rhombohedral perovskite lanthanum gallate(11-20), 11.1 Å thick / PBEsol+D3 / valence band maximum below the vacuum level: 6.23 eV